bcc beryllium; r2SCAN (remark: doubtful: it includes the strain energy of another functional's geometry); structural energy difference ΔE relative to the hcp phase: 93.49 meV per atom
Ti [P6/mmm]; LDA (remark: doubtful: it includes the strain energy of another functional's geometry); structural energy difference ΔE relative to the hcp phase: -23.23 meV per atom
Pd (palladium) [Im-3m, #229]; GFN1-xTB (tight binding); structural energy difference ΔE relative to the hcp phase: 0.71 meV per atom
beta-cobalt metal; PBEsol; structural energy difference ΔE relative to the hcp phase: 23.25 meV per atom
Cu (copper); GFN1-xTB (tight binding); structural energy difference ΔE relative to the hcp phase: -0.81 meV per atom
Al [Im-3m]; SevenNet-0 (machine-learned potential); structural energy difference ΔE relative to the hcp phase: 48.05 meV per atom
bcc elemental iron [Im-3m, #229], relaxed from Fmmm; TPSS (remark: doubtful: it includes the strain energy of another functional's geometry); structural energy difference ΔE relative to the hcp phase: -280.9 meV per atom